Computed values

We ran LDA on AuCu$_{3}$Sn$_{4}$ in #51 and found that its density of states within about 0.4 eV of the Fermi energy is 0.343 states/eV per atom.
We ran PBEsol on B$_{7}$N$_{4}$P$_{3}$ in #160 (+0.75% biaxial strain in the (0001) plane) and found that its density of states within about 0.4 eV of the Fermi energy is 0.038 states/eV per atom, its ΔE vs. the undeformed cell is 1.311 meV per atom and its mean in-plane stress σ$_{∥}$ (positive = tensile) is 3.712 GPa.
When MgHgTe$_{2}$ in #166 is calculated with r2SCAN, the density of states within about 0.4 eV of the Fermi energy is 0.420 states/eV per atom and the relative energy vs. P4/mmm ordering is 52.30 meV per atom.
When Sr$_{2}$Ag$_{5}$Zn$_{5}$ in #183 is calculated with PBE (remark: doubtful), the density of states within about 0.4 eV of the Fermi energy is 0.485 states/eV per atom.
When Hf$_{3}$Ta$_{3}$Al$_{6}$C$_{10}$ in #164 is calculated with r2SCAN, the density of states within about 0.4 eV of the Fermi energy is 0.172 states/eV per atom.
When V$_{2}$TaNbO$_{8}$ in #71 is calculated with rSCAN, the density of states within about 0.4 eV of the Fermi energy is 0.396 states/eV per atom, the spin polarisation in the vicinity of the Fermi level is 91.89 % and the largest on-site spin moment is 1.778 μB.
We ran PBE+rVV10L on Ti$_{4}$CoAl$_{7}$ in #44 (-4.5% biaxial strain in the (001) plane, other dimensions held) and found that its density of states within about 0.4 eV of the Fermi energy is 0.549 states/eV per atom.
When Ru2CoNiSi8 in Cm (-2% uniaxial strain along [001]) is calculated with revTPSS, the density of states within about 0.4 eV of the Fermi energy is 0.292 states/eV per atom.